First-principles data

stannite-type Cu₂CoGeS₄ by HSEsol => formation energy per atom -0.57 eV atom⁻¹
Sc₂InN₂ [P4/nmm, tetragonal] by DFT-r2SCAN => formation energy per atom -1.73 eV atom⁻¹
ZrTa₂Ge₃ [P-1, triclinic], NSP calculation by DFT-r2SCAN => formation energy per atom -0.48 eV atom⁻¹
Cu4OI2 [C2] by r2SCAN+rVV10 => formation energy per atom -0.30 eV atom⁻¹
MgCo2P2 [I4/mmm] by r2SCAN+rVV10 => formation energy per atom -0.59 eV atom⁻¹
ThMnZnSi [Cmcm, orthorhombic] by DFT-r2SCAN => formation energy per atom -0.53 eV atom⁻¹
GeSiN₂S [P2₁/c, monoclinic] by r2SCAN+rVV10 => formation energy per atom -0.74 eV atom⁻¹
Zn₂O [P2₁, monoclinic] by DFT-r2SCAN => formation energy per atom -1.06 eV atom⁻¹